Computed values

## Cr2O5 [C2/m]
r²SCAN+U results
density: 3.31 g/cm³

## PbScO(BO₃) [Pnma], spin-unpolarized
r2SCAN results
density: 5.70 g/cm³
energy of cohesion: 6.18 eV per atom

## CsLiRe₂O₈ [P3̄m1]
r2SCAN results
density: 4.63 g/cm³
energy of cohesion: 5.35 eV per atom

## NbNiIr [Imm2]
r2SCAN results
density: 13.36 g/cm³
energy relative to competing phases: 110 meV per atom
energy of cohesion: 6.45 eV per atom
electronic DOS g(EF): 0.69 per eV per atom

## CePa [I41/amd]
r2SCAN results
density: 12.16 g/cm³
energy relative to competing phases: 65 meV per atom
energy of cohesion: 5.11 eV per atom
electronic DOS g(EF): 1.81 per eV per atom

## Eu₈Cl₁₅F [Pm]
r²SCAN+rVV10 results
density: 4.99 g/cm³
energy relative to competing phases: 34 meV per atom
energy of cohesion: 4.55 eV per atom

## TaI₂Cl₂ [Immm]
r²SCAN+rVV10 results
density: 5.50 g/cm³
energy relative to competing phases: 124 meV per atom
energy of cohesion: 3.76 eV per atom

## β′-LiNiPO₄
r2SCAN results
density: 4.01 g/cm³
energy relative to competing phases: -24 meV per atom
energy of cohesion: 5.17 eV per atom

## PbS [Pnma]
r²SCAN+rVV10 results
density: 7.58 g/cm³
energy of cohesion: 3.75 eV per atom
observed: PbS (Fm-3m): cohesive energy 574.2 kJ/mol, or 2.976 eV per atom (298.15 K, atomisation enthalpy at 298 K); PbS (cubic, Fm-3m): density 7500 kg/m³ (299 K)

## FeAu(CN)₃ [P1̄]
r2SCAN results
density: 3.95 g/cm³
energy relative to competing phases: 450 meV per atom
energy of cohesion: 5.25 eV per atom

## Sb [P6₃mc]
r²SCAN+rVV10 results
density: 6.04 g/cm³
energy of cohesion: 2.75 eV per atom
electronic DOS g(EF): 0.164 per eV per atom
observed: Sb (R-3m): cohesive energy 62.7 kcal/mol; Sb (α (rhombohedral), R-3m): density 6.697 g/cm³ (299 K)

## LiBe3BO5 [P1]
PBEsol results
density: 2.96 g/cm³

## Si₃I₆Cl₂ [C2]
rev-vdW-DF2 results
density: 3.66 g/cm³
energy relative to competing phases: 179 meV per atom

## Mn4Pt [C2/m]
r2SCAN results
density: 9.42 g/cm³
energy of cohesion: 4.08 eV per atom
electronic DOS g(EF): 0.72 per eV per atom

## SrRu₂Ge₂ [P4/nmm]
r2SCAN results
density: 7.68 g/cm³
energy of cohesion: 4.83 eV per atom
electronic DOS g(EF): 0.55 per eV per atom

## RbLuSe2 [R-3m]
r²SCAN+rVV10 results
density: 6.02 g/cm³
energy relative to competing phases: -187 meV per atom
energy of cohesion: 4.68 eV per atom